First-principles data

(100) LaRhGa$_3$ surface (#107), 6.4-Å-thick slab by PET-OMAD-S (machine-learned potential) → γ$_{surf}$ 1.08 J/m²
(0001) Cr$_3$Fe surface (#166), 4.0-Å-thick slab by PBEsol → γ$_{surf}$ 3.45 J/m²
(311) Ir surface, 13.9-Å-thick slab by LDA (remark: doubtful: it includes the strain energy of another functional's geometry) → γ$_{surf}$ 3.50 J/m²
InGa3PAs3 (R3m), (11-20) surface, 4.0 Å film by PBEsol → γ$_{surf}$ 0.52 J/m²
(11$\bar{2}$0) Ga$_3$AlAs$_4$ surface (#156), 6.0-Å-thick slab by SevenNet-0 (machine-learned potential) → γ$_{surf}$ 0.50 J/m²
(100) Ti$_3$CuGa$_3$ surface (#12), 9.8-Å-thick slab by MS1 (remark: doubtful: it includes the strain energy of another functional's geometry) → γ$_{surf}$ 2.27 J/m²
TiFe2Co5 (I4/mmm), (100) surface, 3.9 Å film by PET-OMat-S (machine-learned potential) → γ$_{surf}$ 2.25 J/m²
(101) Mg$_4$ZnIn$_5$ surface (#123), 12.6-Å-thick slab by LDA (remark: doubtful: it includes the strain energy of another functional's geometry) → γ$_{surf}$ 0.77 J/m²
(001) Mo$_3$Pt$_2$N surface (#213), 5.1-Å-thick slab by PBEsol → γ$_{surf}$ 3.05 J/m²
(010) In$_4$AlP$_2$As$_3$ surface (#8), 4.2-Å-thick slab by HISS (remark: doubtful: it includes the strain energy of another functional's geometry) → γ$_{surf}$ 0.57 J/m²
Ca2Pd6Ga (C2/m), (001) surface, 11.7 Å film by LDA (remark: doubtful: it includes the strain energy of another functional's geometry) → γ$_{surf}$ 1.29 J/m²
(11$\bar{2}$0) Si$_3$C surface (#187), 5.1-Å-thick slab by HSE06 (remark: doubtful: it includes the strain energy of another functional's geometry) → γ$_{surf}$ 0.80 J/m²